First-principles data

[r2SCAN] bixbyite In₂O₃ (Ia-3), F_{O}, charge +1: In Bader charge (one atom, 2.2 Å from the defect center) = 1.94 e, In Bader charge (one atom, 2.3 Å from the defect center) = 1.95 e, mean Bader charge on 2 In atoms at 2.4 Å from the defect centre = 1.94 e, mean Bader charge on 5 O atoms at 2.8 Å from the defect centre = -1.28 e, mean Bader charge on 2 O atoms at 3.2 Å from the defect centre = -1.28 e, mean Bader charge on 2 O atoms at 3.3 Å from the defect centre = -1.28 e
[r2SCAN] InGaZnO₄ (P2/m), Nᵢ, Ga and Zn ordered in rows, charge +3, atom: In with 6 O at 2.09 to 2.37 Å and 1 N at 2.33 Å, 2.3 Å from the defect: QTAIM atomic charge of In in the ground state = 1.96 e, change in In Bader charge relative to the perfect crystal = 0.02 e
[r2SCAN] Al3Sc (Pm-3m), In migration by the vacancy mechanism, on Al's site, paired with a vacancy of Al: q_Bader(In) at the transition state = -1.02 e, transition-state indium magnetic moment = 0.0 μ_B, relaxation volume at the saddle point = 9.5 Å3, closest In-Sc contact in the saddle-point configuration = 2.91 Å, closest In-Al contact in the saddle-point configuration = 2.91 Å
[r2SCAN] Ir (Fm-3m), In substituting for Ir at an intrinsic stacking fault (ISF) on (111): Bader charge of In at the site nearest the fault plane = 1.03 e, nearest-neighbour distance of In at the site closest to the fault plane = 2.766 Å, QTAIM charge of In at a site remote from the fault = 1.03 e, distance between In and its closest neighboring atom, far from the fault = 2.759 Å, relaxation volume Ω_rel in the bulk-like region distant from the fault = 4.6 Å3